First-principles data

Task: estimate the r²SCAN+rVV10 result for initially bare ZrN(100), after adsorbing 1.2 H per nm² (0.84 nm² cell) (remark: from a provisional projection).
Answer: ICOHP(H-Zr), mean for added H bonded to 1 Zr -3.58 eV and average H–Zr ICOBI of added H atoms coordinated to 1 Zr 0.69